First-principles data

Formula & Symmetry & Case & Method & Remark & Lowest thermodynamically stable charge state [e] \\
\hline
Al7ScN8 & Cm, monoclinic & Al-site Mn, ordered-alloy cell, site 2a, N coordination number 4, mean interatomic distance to these N atoms 1.91 Å & DD-RSH-CAM & this method missed its lab check & -1 \\
AlInP2 & P-4m2, tetragonal & Cr in an interstitial position & HSE06 & a lower state may be missing; a further charge may be stable; this method missed its lab check & 0.00 \\
ZrHfO4 & Cmmm, orthorhombic & Zr-site Re & DD-RSH-CAM & a charge may not be stable; the carriers may be the host's own & -3 \\
Zn7MgSe8 & F-43m, cubic & P in an interstitial position, ordered alloy & HSE06 & a lower state may be missing; a further charge may be stable; this method missed its lab check & -1 \\
zircon-type ZrSiO4 & - & P in an interstitial position & HSE06 & a lower state may be missing; this method missed its lab check & -3 \\
Si2CN4 & Aea2, orthorhombic & Cu in an interstitial position & HSE06 & a lower state may be missing; the carriers may be the host's own; a charge may not be stable; a further charge may be stable; this method missed its lab check & -3 \\
PbZrO3 & Pbam & Sn on Pb's site, on the 4g site with 4 O neighbours at a mean 2.50 Å & HSE06 & a charge may not be stable; a further charge may be stable & -4 \\
alpha-AlF3 & - & Al-site vanadium & HSE06 & a further charge may be stable; this method missed its lab check & -1 \\
beta-MoSi2 & - & Mn in an interstitial position & r2SCAN with HSE06 band edges & a lower state may be missing; a charge may not be stable; a further charge may be stable; this method missed its lab check & -2 \\
Mg3CdTe4 & P-43m & Ir on Cd's site, an ordered alloy & r2SCAN+rVV10 with HSE06 band edges & - & -1 \\
rhombohedral Bi2Se3 & - & Pd in an interstitial position & DD-RSH-CAM & a lower state may be missing; a further charge may be stable; this method missed its lab check & 0.00 \\
alpha-Ga2O3 & R-3c & interstitial Ag & DD-RSH-CAM & a lower state may be missing; this method missed its lab check & 0.00 \\
GaAl3P4 & P-43m & interstitial Ta, an ordered alloy & HSE06 & a lower state may be missing; a charge may not be stable; this method missed its lab check & -1 \\
monoclinic As2Se3 & P21/c & Bi on Se's site, on the 4e site with 2 As neighbours at a mean 2.45 Å & DD-RSH-CAM & a further charge may be stable; this method missed its lab check & -1 \\
AlSb & F-43m & Pt on Al's site & DD-RSH-CAM & a charge may not be stable & -3 \\
Al7GaN8 & Cm, monoclinic & Pd in an interstitial position, ordered alloy & DD-RSH-CAM & a lower state may be missing; a further charge may be stable; this method missed its lab check & -2 \\